Calculated properties

With PBEsol, we obtain for Mo2Si5C7 [R3m] (at 4 GPa) a density of states within about 0.4 eV of the Fermi level of 0.266 states/eV per atom.
Calculations on Si$_5$C$_3$ [#8] (under biaxial strain of -1.6% in the (001) plane) with r2SCAN yield a lattice constant a of 10.55 Å, a lattice constant b of 3.171 Å, a lattice constant c of 5.995 Å, a density of 2.953 g/cm³, a mean distance to the nearest neighbour of 1.847 Å and a shortest distance from Si to its first shell of neighbours of 1.862 Å.
Calculations on Zr$_4$Cr$_3$N$_7$ [#12] (uniaxially strained by -3% along [100]) with HSE06 yield a calculated band gap of 0.00 eV.
With r2SCAN, we obtain for Cd$_2$MnO$_4$ [#142] a net moment of 0.43 μB/atom.
Calculations on an isolated sheet of MoSe$_2$ with GFN1-xTB (tight binding) yield a calculated smallest direct gap of 1.302 eV.
With PBEsol, we obtain for PbWS$_4$ [#88] a volume of 24.5 Å³/atom.
With r2SCAN, we obtain for Cd5ZnS3Se3 [P3m1] (-1% biaxial strain in the (0001) plane) a volume of 25.8 Å³/atom.
With rev-vdW-DF2, we obtain for NbBiBr [P3m1] a density of states within about 0.2 eV of the Fermi level of 0.713 states/eV per atom and a mean Fermi velocity of 3.609 10⁵ m/s.